Computed values

When the wet chemical oxidation of the Si-Ge bond in SiGe (cluster model SiH2(GeH3)-GeH3) by aqueous H2O2 (reactants plus 6 explicit H2O, etchant conc. 1 M, multistep oxidative route) is calculated with ωB97M-V/C-PCM//B3LYP-D4 (remark: this method missed its lab check; ωB97M-V's barriers for Ge and SiGe are far above those from measured etch rates), the Gibbs free energy barrier at 25 °C (largest rise from the reactants or any preceding minimum) is 130.1 kJ/mol and the lg(k/s⁻¹) per bond from Eyring theory at 25 °C and c(etchant) = 1 mol/L is -10.0.
When a complex of Be replacing In and a P-on-In antisite defect (Be_In–P_In) in InP (charge -1, atom: Be with 4 P at 2.22 Å, part of the defect) is calculated with r2SCAN ΔSCF (remark: such values missed their lab check, which had only other elements; one k-point can split like atoms by about 0.3 eV), the Be 1s XPS chemical shift vs. Be on the In site (q = -1) is -0.20 eV.
When 2H-phase MoS2 (P63/mmc) with 1% Br-for-S substitution (dopant concentration 3.7×10²⁰ cm⁻³) (bulk layered material, dopants in the neutral charge state, periodically repeated, pristine-host r2SCAN+rVV10 cell, Cs (m) point symmetry at the dopant site, without SOC) is calculated with TASK on r2SCAN+rVV10 geometries (remark: not checked against measurements; another form is close in energy, and other methods may prefer it), the proportion of the CBM wavefunction residing on Br is 1.9 % and the conduction band edge spin splitting (minority minus majority) is -0.023 eV.
We ran HSE06 on r2SCAN+rVV10 geometries on a free-standing (010) slab of polar orthorhombic (Pca21) Hf0.5Zr0.5O2 with 4 cation layers (P_s along c, interleaved Hf and Zr atomic layers, double-sided H2O adsorption, 2 per side per 27 Å² cell) (remark: not checked against measurements; sensitive to the arrangement of H; the k-mesh can miss a band edge) and found that its average electron affinity (EA) of the top and bottom surfaces is 2.28 eV.
When a Zn atom (bonded to 4 O; to 3 O without the defect; 3.42 Å from the defect) at an O vacancy holding one H (charge +1; as H on metal; the missing O was bonded to 1 In and 3 Zn; nearest metals Zn at 1.9 Å, Zn at 2.0 Å, In at 2.3 Å, Zn at 2.6 Å and Zn at 3.4 Å) in a-In-Zn-O (cation ratio In:Zn = 1:2) is calculated with HSE06 on r2SCAN geometries (remark: such values missed their lab check; a learned potential made the glass), the ⁶⁷Zn quadrupole coupling constant (C_Q) is 25.7 MHz.
When a surface Hf atom (bonded to 4 O and 2 F, and to Cl of the adsorbate; 1.0 Å below the adsorbate-free surface's top heavy atom) beside intact adsorbed BCl3 on fluorinated m-HfO2(001) with 7.6 bridging F/nm² (surface coverage 0.95 nm⁻²) is calculated with HSE06 ΔSCF on r2SCAN+rVV10 geometries (remark: its lab check passed, but had no case like this; one of several forms of this termination; the surface is metastable, as it has a lower form; partly dissociated, with a bond stretched by over 18%; less sure for a transition metal in a compound), the binding energy offset of the hafnium 4f7/2 photoemission peak from the substrate's own peak is 0.55 eV.
When a freestanding (110)-oriented rutile TiO2 (P42/mnm) film 6 cation layers thick (2×1, bare, 2 Lu for Ti and 1 O vacancy per cell (38 Å²), dopants in the cation layer just beneath the outermost one) is calculated with one-shot HSE06 on r2SCAN+rVV10 orbitals and geometries (remark: the same calculation in r2SCAN+rVV10 missed its lab check), the energy change on moving Lu from the film's middle to the site, negative if favorable is -0.584 eV per Lu.
We ran RPBE//r2SCAN+rVV10 on the etch step H2O2(g) → H2O (near the surface, with no covalent bond to it) + O (on a further C and a further H), with the surface's C-H parted (the first reaction of H2O2 near the C-C dimer bond of (*C)2(*CH)CH) on H-terminated diamond(100)-(2×1) with one H per dimer atom (1.01 nm² surface cell) (remark: not checked against measurements) and found that its pre-reaction adsorption energy, negative for a bound state is 0.10 eV and its reaction energy from the separated reactants to the product is -2.48 eV.
When the A-type step on the (111) surface of cubic Pt (space group Fm-3m) (no reconstruction, monolayer-high, from the (112) vicinal surface with 6.4 Å wide terraces) is calculated with RPBE on rescaled PBEsol geometries (remark: such dipoles came out smaller than the few measured ones), the step dipole per period along the edge (positive values lower the work function) is 0.025 D.
When a complex of Fe replacing Ga and S replacing O (Fe_Ga–S_O) in monoclinic Ga2O3 (charge +2, spin 5/2, on the O site with 3 Ga at a mean 1.91 Å and the Ga site with 6 O at a mean 2.00 Å, about C1 symmetry, nucleus: O with 2 Ga at 1.85 to 1.87 Å and 1 Fe at 1.94 Å, 1.94 Å from the atom with the most spin) is calculated with r2SCAN on HSE06 geometries (remark: in a test radical the isotropic part was over 25% off the all-electron value), the Fermi contact hyperfine coupling a_iso of ¹⁷O is -17.2 MHz and the anisotropic part b of the ¹⁷O hyperfine interaction (A∥ = a_iso + 2b) is 1.85 MHz.
We ran rev-vdW-DF2 on an ordered monolayer of the phosphonic acid C8H19O3P (R-PO(OH)2 → RPO3H* + ½ H2, R = octyl) on clean TiC(100) surface (areal density 4.29 nm⁻², 2-molecule supercell) (remark: this kind of calculation missed its lab check) and found that its ML thickness (top atom of uncoated substrate to top atom of film, leaving out H) is 10.8 Å.
We ran r2SCAN ΔSCF on r2SCAN+rVV10 geometries on a Si atom (bonded to 2 H and N, and to 2 O of the surface) of intact adsorbed SiH3(NiPr2) on hydroxylated monoclinic ZrO2(-111), with 4.5 bridging OH per nm² (coverage 0.75 per nm²) (remark: not checked against measurements; a bond of the surface opens) and found that its Si 2p3/2 binding energy shift relative to Si bonded to 3 H and N in gas-phase SiH3(NiPr2) is -0.93 eV, its initial-state Si 2p3/2 CLS vs. Si bonded to 3 H and N in gas-phase SiH3(NiPr2) is 0.66 eV and its screening (final-state) component of the Si 2p3/2 XPS shift relative to Si bonded to 3 H and N in free SiH3(NiPr2) molecules is -1.59 eV.